When the zinc tin oxide ZnSnO2 [P4/nmm, No. 129] is calculated with LDA, the formation enthalpy is -1.30 eV per atom.